{"compound": "dried amorphous SiO2, with strained, exposed Si and 1.4 free OH per nm²", "system": "reaction Ru(tmm)(CO)3 → Ru(tmm)(CO)2* + CO (Ru(tmm)(CO)3 = tricarbonyl(trimethylenemethane)ruthenium) at a full inhibitor layer of aniline (bound by aniline → C6H6N* + H*; 1.4 per nm²), 1.45 nm² cell", "method": "rev-vdW-DF2//r²SCAN+rVV10", "remark": "not checked against measurements; an unconfirmed saddle; one patch of a glass that a learned potential made; the slab has a lower form", "ETS relative to the separated reactants [eV]": 1.20, "activation barrier relative to the adsorbed state [eV]": 1.82, "transition-state destabilization by the inhibitor (positive if raised), inhibited minus uninhibited surface at their respective best sites [eV]": -0.09}
{"compound": "substitutional fluorine impurity (F_O) in an amorphous oxide of Ga and Zn in the atomic ratio 1:1", "system": "fourfold O site in the pristine host, with Ga at 1.91 Å and Zn at 1.98, 2.00 and 2.02 Å", "method": "DD-PBE0", "remark": "a learned potential made the glass; not checked against measurements; one site in one model", "charge-state transition level (+/-) under the CBM [eV]": -0.24}